Computed values

compound & symmetry & theory & remark & mean distance from the Pd site to its 12 nearest neighbours [Å] \\
\hline
Pd2Fe7 & P-31m & r2SCAN meta-GGA & doubtful: the cells may be in different spin or electronic states, so their differences needn't come from the stated change & 2.657 \\